According to r2SCAN+rVV10, a shorted capacitor of wurtzite Al0.67Sc0.33N (0001) between Hf-ended HfN(111) electrodes (8 cation planes thick, ordered alloy with zigzag chains of the rarer cation, rock-salt HfN strained to fit the film, abrupt single-domain model, at the interface that the polarization points toward) (remark: not checked against measurements) has an areal density of contacts between scandium in the film and hafnium in the electrode of 10.9 per nm², a min. contact length (film Sc to electrode Hf) of 3.16 Å and a mean interfacial bond length between film Sc and electrode Hf of 3.16 Å.